DFT results

- tmm adsorbed on Mo/N-terminated β-Mo2N(001), tmm: trimethylenemethane: rev-vdW-DF2 (remark: this method missed its lab check; the program warned about an electronic state) formation energy (reference species: CH4(g), H2(g)) 1.84 eV